Calculated properties

compound, symmetry, system, method, remark, result
AlVMn2(111) surface, Fm-3m, half a layer of V termination above Mn, DFT-r2SCAN, -, sphere-integrated magnetic moment of the topmost vanadium atoms 2.39 Bohr magnetons; sphere-integrated magnetic moment of the topmost manganese atoms 3.65 Bohr magnetons
B1 MgO, -, Sc substitutional on Mg adjacent to an Al substitutional on Mg, DFT-HSE06, -, (+2/+1) thermodynamic transition level above the valence band edge 5.77 eV; (+2/+1) thermodynamic transition level below the conduction band edge 0.77 eV
Sc0.233Zr0.767N, Fm-3m, randomly substituted solid solution, DFT-r2SCAN, "Its Zr was calculated without spin, though such an ion may have a moment. In our three tests the state with spin was the lower, so these values may be a wrong state's", average volume per atom 11.9 Å³/atom
IrSc6Te2(10-10) surface, P-62m, Sc termination above Te, DFT-r2SCAN, -, E_surf 0.71 J m⁻²